Simulation summary

Q: What does vdW-DF-cx give for FeHf2PtSb2 (space group No. 122) (remark: doubtful)?
A: The electron band mass is 1.81 m₀.